Q: What does r2SCAN+rVV10 with PBEsol's Born charges and ε∞ give for TiO2 in the anatase structure ((100) film at +1% biaxial strain, space group Imma, the ideal anatase cell's axes, single domain at 0 K and fixed strain) (remark: this method missed its lab check)?
A: The avg. static dielectric constant κ is 50.6, the zero-frequency dielectric constant for E ⊥ film plane is 52.8, the static k-value in the a direction is 52.8, the b-axis static k value is 70.5 and the static ε_r along c is 28.4.

Task: estimate the HSE06-D3(BJ)//r2SCAN+rVV10 result for the reaction Cl* + H* → HCl(g) (recombinative desorption) at neighbouring atoms of two dimers in one row (Ge-Cl and Ge-H) on Ge(001)-2×1 with H termination outside the reaction site and one Sn substituted for the first atom's dimer partner (surface supercell of 2.56 nm²) (remark: not checked against measurements).
Answer: net reaction energy to the desorbed, separated products 2.28 eV

Q: What does harmonic transition-state theory on rev-vdW-DF2 give for the reaction SiH3SiH2* → SiH3* + SiH2* on Mo(321) (remark: this method missed its lab check on barriers; the barrier may be far too high, as the path may not begin at the reactant's lowest pose)?
A: The log10 of the reverse rate coefficient in s⁻¹ per surface site at 300 °C, for unit coverages of the reacting species is -3.9.

Task: estimate the r2SCAN+rVV10 result for zirconium-doped wurtzite AlN (6.25% of the cation sites) with 2.08% compensating cation vacancies ((0001) film, equibiaxial strain +3%, one SQS realization, cell contents Al44Zr3N48).
Answer: effective CN of Al 4.0, average bond length of Al 1.919 Å, effective CN of Zr 4.1, average bond length of Zr 2.090 Å, effective CN of N 3.9 and average bond length of N 1.925 Å

Q: What does PBEsol give for wurtzite Al0.75Sc0.25N with Lu on 8.33% of the cation sites (stress-free, one quasi-random Al32Sc12Lu4N48 cell, lowest unconstrained path found for polarization reversal in 48 formula units) (remark: not checked against measurements)?
A: The ΔE_sw (switching barrier) is 62.0 meV per formula unit.

Q: What does LAK ΔSCF on r2SCAN geometries give for an In atom (with a share of the trapped electrons; neighbours O at 2.20, 2.20, 2.22 and 2.40 Å; nearest metal Ga at 2.91 Å; 1.76 Å from the defect) at an O vacancy (charge 0; the missing O was bonded to 1 In and 3 Ga; nearest metals In at 1.8 Å, Ga at 1.9 Å, Ga at 2.3 Å, Ga at 2.3 Å and Ga at 3.2 Å) in amorphous ternary oxide containing indium and gallium in a mole ratio of 1 to 2 (remark: not checked against measurements; a learned potential made the glass)?
A: The core-electron binding energy shift ΔCEBE of In 3d from the In mean in the defect-free film is -0.19 eV.

Task: estimate the transition-state theory on RPBE//r2SCAN+rVV10 result for the etch step (*N)2(*NH)Si(CF3) + HCl(g) → (*N)2(*NH)SiCl + CHF3(g) (HCl replacing CF3) on β-Si3N4(0001) with 6.0 NH2 and 6.0 NH per nm² (1.50 nm² cell) (remark: r2SCAN+rVV10 missed its lab check on barriers).
Answer: base-10 logarithm of the reaction rate in s⁻¹ per unoccupied site, starting from the gaseous reactant at 1 Torr and 25 °C -34.5, base-10 logarithm of the reaction rate in s⁻¹ per unoccupied site, starting from the gaseous reactant at 1 Torr and 250 °C -18.3 and base-10 logarithm of the reaction rate in s⁻¹ per unoccupied site, starting from the gaseous reactant at 1 Torr and 600 °C -9.6

Q: What does optB88-vdW//rev-vdW-DF2 give for SiI3N(C(CH3)(NCH3))(CH3) adsorbed on the nickel-terminated (100) surface of δ-phase Ni2Si (indexed with b < a < c) (remark: the same calculation in rev-vdW-DF2 missed its lab check; a lower, chelated state may have been missed; some starts fell apart, so it may be short-lived)?
A: The adsorption energy ΔE_ads (exothermic negative) is -2.13 eV and the E_form relative to CH4, NH3, SiH4, HI and H2 gases is -0.43 eV.